Simulation summary

amorphous HfO2 with 6.7 OH per nm², reaction O-[C3H9Si]* + Hf(MeCp)2Me(OMe) → O-Hf(MeCp)2(OMe)* + [C3H9Si]Me (Hf(MeCp)2Me(OMe) = methoxo(methyl)bis(methylcyclopentadienyl)hafnium) at a full inhibitor layer of (dimethylamino)trimethylsilane (bound by SiMe3(NMe2) + H* → SiC3H9* + C2H7N; 2.5 per nm²), 1.19 nm² cell
functional: optB88-vdW//r2SCAN+rVV10
remark: not checked against measurements; a higher saddle may lie on the way; a spectator ligand has slipped on or left its metal; an unconfirmed saddle; one patch of a glass that a learned potential made
ΔE<sub>TS</sub> (vs. separated reactants): 2.45 eV
reaction barrier from the adsorbed state: 3.53 eV

amorphous SiO<sub>2</sub> surface with an OH density of 4.1 nm⁻², reaction O-[C4H12NSi]* + Mo(NtBu)2(NMe2)2 → O-Mo(NtBu)2(NMe2)* + [C4H12NSi]NMe2 (Mo(NtBu)2(NMe2)2 = bis(tert-butylimido)bis(dimethylamido)molybdenum) at a full inhibitor layer of bis(dimethylamino)dimethylsilane (bound by SiMe2(NMe2)2 + H* → SiC4H12N* + C2H7N; 2.1 per nm²), less one molecule per cell,, 1.45 nm² cell
functional: ωB97M-V//r2SCAN+rVV10
remark: not checked against measurements; one patch of a glass that a learned potential made; the reference layer relaxed to a lower form; the slab has a lower form
ΔE<sub>TS</sub> (vs. separated reactants): 0.47 eV
reaction barrier from the adsorbed state: 1.46 eV
reaction energy to the adsorbed products, relative to the separated reactants: -0.68 eV
reaction energy between isolated reactants and isolated products: 0.35 eV

amorphous Si<sub>3</sub>N<sub>4</sub>, surface groups: 4.3 NH<sub>2</sub>/nm² + 4.3 NH/nm², reaction N-H* + Ru(tmm)(CO)3 → N-Ru(CO)3(tmm·H)* (Ru(tmm)(CO)3 = tricarbonyl(trimethylenemethane)ruthenium) at a full inhibitor layer of hexafluoroacetylacetone (enol) (bound by Hhfac + NH2* → C5HO2F6* + NH3; 1.7 per nm²), 1.16 nm² cell
functional: rev-vdW-DF2//r2SCAN+rVV10
remark: not checked against measurements; from a constrained structure, not a true saddle; its edge-sharing tetrahedra may be unusually reactive; one patch of a glass that a learned potential made; the slab has a lower form
ΔE<sub>TS</sub> (vs. separated reactants): 2.43 eV
reaction barrier from the adsorbed state: 2.87 eV
ΔE<sub>TS</sub>, inhibited minus uninhibited surface, each at its best site: 2.04 eV

clean TiN(100) surface, reaction Ru(PhEt)(Et-chd) → Ru(PhEt)* + Et-chd* (Ru(PhEt)(Et-chd) = (1-ethyl-1,4-cyclohexadiene)(ethylbenzene)ruthenium) at a full inhibitor layer of 3-hexyne (bound by hexyne → C6H9* + ½ H2; 2.8 per nm²), less one molecule per cell,, 1.78 nm² cell
functional: rev-vdW-DF2//r2SCAN+rVV10
remark: not checked against measurements; a spectator ligand has slipped on or left its metal; from a constrained structure, not a true saddle
ΔE<sub>TS</sub> (vs. separated reactants): 1.50 eV
reaction barrier from the adsorbed state: 2.35 eV
ΔE<sub>TS</sub>, inhibited minus uninhibited surface, each at its best site: 1.10 eV

amorphous Al2O3 with 7.2 OH per nm², reaction O-H* + Mo(NtBu)2(NMe2)2 → O-Mo(NtBu)2(NMe2)* + HNMe2 (Mo(NtBu)2(NMe2)2 = bis(tert-butylimido)bis(dimethylamido)molybdenum) at a full inhibitor layer of butylphosphonic acid (bound by BuPO3H2 + OH* → PC4H10O3* + H2O; 5.4 per nm²), 1.11 nm² cell
functional: rev-vdW-DF2//r2SCAN+rVV10
remark: not checked against measurements; from a constrained structure, not a true saddle; one patch of a glass that a learned potential made; the reference layer relaxed to a lower form; the slab has a lower form
ΔE<sub>TS</sub> (vs. separated reactants): 18.15 eV
ΔE<sub>TS</sub>, inhibited minus uninhibited surface, each at its best site: 19.04 eV

bare (0001) face of ruthenium, reaction [C5H7O2]* + MoCl5 → Cl* + [C5H7O2]MoCl4* at a full inhibitor layer of acetylacetone (enol) (bound by Hacac → C5H7O2* + ½ H2; 2.5 per nm²), 1.57 nm² cell
functional: optB88-vdW//r2SCAN+rVV10
remark: not checked against measurements; from a constrained structure, not a true saddle; the top may be a constrained point on the way into the layer
ΔE<sub>TS</sub> (vs. separated reactants): -1.24 eV

bare (110) face of tungsten, reaction Mo(cht)(CO)3 → C10H7MoO3* + H* (by C-H scission; Mo(cht)(CO)3 = tricarbonyl(cycloheptatriene)molybdenum) at a full inhibitor layer of aniline (bound by aniline → C6H6N* + ½ H2; 2.0 per nm²), less one molecule per cell,, 1.48 nm² cell
functional: r2SCAN+rVV10
remark: not checked against measurements
ΔE<sub>TS</sub> (vs. separated reactants): -5.69 eV
reaction barrier from the adsorbed state: 0.24 eV
ΔE<sub>TS</sub>, inhibited minus uninhibited surface, each at its best site: 0.42 eV
reaction energy to the adsorbed products, relative to the separated reactants: -6.73 eV